Simulation summary

Formula	Symmetry	Case	Theory	Result
orthorhombic MoSb$_{3}$	Cmce	-	r2SCAN+D4	net magnetic moment μ 0.00 Bohr magnetons per atom
cubic Nb$_{2}$Hg$_{2}$O$_{7}$	Fd$\bar{3}$m	-	GGA-PBEsol	mean atomic volume 13.0 A^3/atom
V2MoO8	P-3m1	-	r2SCAN+D4	net magnetic moment μ 0.00 Bohr magnetons per atom
monoclinic NbLi$_{2}$PN$_{4}$	Pc	-	HSE	calculated bandgap energy 3.51 eV
tetragonal Zn$_{2}$CdMgS$_{4}$	I$\bar{4}$2m	-	evGW0 from r2SCAN	minimum direct band gap (evGW0) 3.88 eV
trigonal Hg$_{2}$Hf$_{2}$Sc$_{3}$B$_{8}$	P$\bar{3}$m1	-	r²SCAN	mean atomic volume 12.3 A^3/atom
cubic WGe(110)	P2$_{1}$3	-	r²SCAN	γ$_{surf}$ 1.73 J m⁻²
Li4RhH4	I4/m	(110) surface	GGA-PBEsol	work function 1.71 eV
CsVF6	R-3	-	r²SCAN	mean atomic volume 17.0 A^3/atom
La3BiS3	P213	-	r2SCAN+rVV10	net magnetic moment μ 0.00 Bohr magnetons per atom
rhombohedral Pt$_{3}$Tc	R$\bar{3}$m	-	r²SCAN	mass density 18.93 g cm⁻³; energy relative to competing phases 72 meV atom⁻¹; cohesive energy of the solid 5.93 eV atom⁻¹; DOS at the Fermi level 1.10 per eV per atom
SrCa2Ru2O7	Cmc21	-	r2SCAN+rVV10	bulk modulus K 170 GPa
monoclinic WCu$_{3}$KS$_{4}$	P2	neutral Cu-site vacancy	r²SCAN	net magnetic moment of the vacancy supercell relative to the pristine supercell 0.17 μ_B
orthorhombic AuGe$_{2}$	Cmcm	-	r²SCAN	mean atomic volume 21.7 A^3/atom
Nd5CSe4	C2/m	(151) surface	r²SCAN	γ$_{surf}$ 0.63 J m⁻²
Sc5O2	C2/c	-	r²SCAN	G 64 GPa; Young's modulus 160 GPa